| Compound | Space group | Case | observed | Theory | Remark | Result |
|---|---|---|---|---|---|---|
| B2 N1 P1(11-20) | R3m, rhombohedral | 8.7 Å slab | - | HSE06@PBE | - | ionization potential 5.28 eV |
| Mo3 S5 Se3 W1 | P3m1, trigonal | neutral S-on-Se antisite defect (SSe) (site 2 of 3), 36 atoms per supercell | - | HSE06 hybrid DFT | - | calculated largest energy gap near the Fermi level 1.190 eV; calculated energy separation between the highest filled and lowest empty states 1.190 eV |
| As1 Ga3 P1 Sb1(11-20) | P3m1, trigonal | 6.2 Å slab | - | DFT (PBEsol) | - | ionization potential 4.95 eV |
| zinc-blende InSb(110) | F-43m, cubic | 13.8 Å slab | electron affinity 4.59 eV (single crystal, (110) face, photoelectric threshold minus gap) | PBEsol+D3(BJ) | - | electron affinity χ 4.09 eV |
| Nb2AsP | Imm2 | - | - | DFT-LDA | - | E_f -0.94 eV/atom |
| Na1 P1 Se2 | C2/m, monoclinic | neutral Se vacancy (VSe) (5-fold site), 32 atoms per supercell | - | HSE06@PBE | doubtful | calculated largest energy gap near the Fermi level 0.646 eV |
| monoclinic KO3Cl(010) | - | 16.8 Å slab | - | r2SCAN meta-GGA | - | average nearest-neighbor distance 1.741 Å; film thickness (nucleus to nucleus) 16.13 Å; min. internuclear distance 1.477 Å |
| rutile GeO2 | P42/mnm | (100) surface, 11.1 Å film | - | DFT (PBEsol) | - | specific surface energy 1.07 J/m2 |
| Pt2 Si3(0001) | P63/mmc, hexagonal | 6.0 Å slab | - | PW91 | doubtful: it includes the strain energy of another functional's geometry | specific surface energy 1.10 J/m2 |
| CuPt-type GaAs0.5Sb0.5 | - | neutral Li interstitial defect (Li(i)), 52 atoms per supercell | - | r2SCAN meta-GGA | - | largest displacement of a host atom 0.126 Å |
| Na2Te | Pnma | (010) surface, 7.2 Å film | - | DFT (PBE) | - | average nearest-neighbor distance 3.029 Å; film thickness (nucleus to nucleus) 5.376 Å; min. internuclear distance 2.980 Å |
| Al3 Cu2 | P-1, triclinic | neutral N interstitial defect (N(i)), 35 atoms per supercell | - | r2SCAN meta-GGA | - | N(E) within ~0.4 eV of EF 0.288 states/eV per atom |
| Hf2 O8 Ti1 V1 | P1, triclinic | neutral O vacancy (Vac(O)) (next to 2 Hf and 1 V), 36 atoms per supercell | - | DFT (PBEsol) | doubtful: it relaxed to a cell whose proportions differ from the given one's by over 8% | net spin magnetic moment per cell 3 μB; maximum local spin moment 0.986 μB |
| ordered AlP0.5As0.5 | R-3m, rhombohedral | - | - | MACE-MPA-0 (machine-learned potential) | - | C44 49.10 GPa |
| As2 Ga2 In1 P1 | I-4m2, tetragonal | - | - | DFT (PBE) | - | directionally averaged hole effective mass (harmonic mean) 0.075 mₑ |
| Ba1 Hg1(110) | Pm-3m, cubic | 8.7 Å slab | - | r2SCAN meta-GGA | doubtful: it includes the strain energy of another functional's geometry | specific surface energy 0.47 J/m2 |
| S1 Se3 Sn1 Zr1 | Cm, monoclinic | two-dimensional (2D) nanosheet, 1 ML | - | HSE06@PBE | - | ionization potential 6.45 eV |
| Li2 Na1 O2 Rb1(100) | Pmn21, orthorhombic | 3.4 Å slab | - | SCAN | - | calculated Eg^dir 1.904 eV |
| In2GaAsP2 | Cc | (010) surface, 12.3 Å film | - | DFT (PBEsol) | - | specific surface energy 0.67 J/m2 |
| C1 Ta1 | - | (001)-oriented slab, around 11 Å in thickness | - | PBE+SOC | - | N(E) within ~0.2 eV of EF 0.351 states/eV per atom |
| Ga1 Nb1 S2 Se2 | Pm, monoclinic | two-dimensional (2D) nanosheet, 1 ML | - | DFT-LDA | doubtful: it includes the strain energy of another functional's geometry | E_f -0.62 eV/atom |
| Au7 Fe1 | I4/mmm, tetragonal | Cu substituting for Fe (CuFe), 1-in-4 replacement | - | DFT (PBEsol) | - | ΔE_sub -0.94 eV |
| Ba3 Fe2 O9 Ti1 | P-3m1, trigonal | - | - | DFT (PBEsol) | - | maximum local spin moment 3.217 μB |
| Ag5 O6 Pb2 | P-31m, trigonal | In substituting for Pb (InPb), doped with 25% indium | - | r2SCAN meta-GGA | - | lattice constant a 5.904 Å; cell parameter along the c axis 6.432 Å; average nearest-neighbor distance at the 6-coordinate dopant site 2.194 Å; atomic volume change ΔΩ/Ω0 -2.340 % |
| Al2 O3 | R3m, rhombohedral | Ge substituting for Al (GeAl) (5-fold site), 1-in-14 replacement | - | DFT (PBE) | doubtful | net spin magnetic moment per cell 0.925 μB; maximum local spin moment 0.264 μB |
| zinc-blende BP(110) | - | 4.8 Å slab | - | DFT-LDA | - | specific surface energy 2.41 J/m2 |
| MnFe3Ni2 | P4/mmm | Cu substituting for Ni, 12.5% Cu | - | DFT (PBE) | doubtful | N(E) within ~0.4 eV of EF 0.942 states/eV per atom; degree of spin polarisation around EF -10.91 %; net spin magnetic moment per cell 24.87 μB; maximum local spin moment 2.633 μB |
| Si2CGe | P-4m2 | - | - | DFT-LDA | - | N(E) within ~0.4 eV of EF 0.168 states/eV per atom |
| HfZrNbN3 | P21/m | (100) surface, 5.6 Å film | - | DFT (PBE) | - | average nearest-neighbor distance 2.029 Å; film thickness (nucleus to nucleus) 4.367 Å; min. internuclear distance 1.977 Å |
| Hg1 Mn1 O3 | Pm-3m, cubic | - | - | DFT-LDA | doubtful | N(E) within ~0.4 eV of EF 0.409 states/eV per atom; degree of spin polarisation around EF 67.58 % |
| Ga1 N3 Sc2(10-10) | P-3m1, trigonal | 5.5 Å slab | - | DFT-LDA | - | calculated E_gap 1.95 eV |
| ordered CoGe0.25Si0.75 | Amm2, orthorhombic | - | - | DFT (PBEsol) | - | N(E) within ~0.4 eV of EF 0.705 states/eV per atom; degree of spin polarisation around EF -4.87 %; maximum local spin moment 0.454 μB |